Calculated properties

α-Al2O3 [R-3c], interstitial Ru, charge +3, spin 1/2, about C1 symmetry, nucleus: O with 3 Al at 1.86 to 2.08 Å and 1 Ru at 1.93 Å, 1.93 Å from the atom with the most spin by HSE → isotropic ¹⁷O HFCC -1.53 MHz, anisotropic part b of the ¹⁷O hyperfine interaction (A∥ = a_iso + 2b) -7.50 MHz, oxygen-17 quadrupole coupling constant (QCC) 4.24 MHz, asymmetry parameter of the electric-field-gradient (EFG) tensor 0.65, net spin within the atom's Voronoi cell 0.039 electrons, PAW-sphere p spin population of the atom 0.023 electrons
gaseous SiEt(OMe)3, name: ethyltrimethoxysilane by binary-encounter-Bethe (BEB) theory on G0W0 levels//ωB97X-D3(BJ) (remark: not checked against measurements) → Maxwellian electron-impact ionization rate coefficient at T_e = 2 eV 3.4e-16 m³/s, Maxwellian electron-impact ionization rate coefficient at T_e = 3 eV 3.3e-15 m³/s, Maxwellian electron-impact ionization rate coefficient at T_e = 5 eV 2.5e-14 m³/s, Maxwellian electron-impact ionization rate coefficient at T_e = 10 eV 1.4e-13 m³/s
Al-terminated NiAl(100) with one Ni atom 4.3 Å below the surface replaced by Zn by rev-vdW-DF2 → height of Zn relative to the top atomic plane of the clean surface -4.23 angstrom, distance of Zn from the ideal lattice position 0.07 angstrom, closest zinc–aluminum contact distance 2.58 angstrom, closest zinc–nickel contact distance 2.76 angstrom, Bader effective charge of Zn -0.91 e, largest host-lattice atomic displacement u_max 0.16 angstrom
Cu occupying Si sites at the coincidence-lattice interface of tetragonal MoSi2(110) against Ta-terminated TaN(0001) (WC structure), interfacial solute density of one atom per 0.71 nm², 4:9 surface cells in coincidence at 0.1°, TaN side strained by 2.8% and 2.5% by r²SCAN (remark: not checked against measurements; an idealized interface, with no sites tried inside the TaN; the host has moments that may be an artifact; the conductor would break within itself first) → surface segregation energy of a substitutional solute from bulk MoSi2 onto the MoSi2 fracture surface (< 0 when bound) -0.95 eV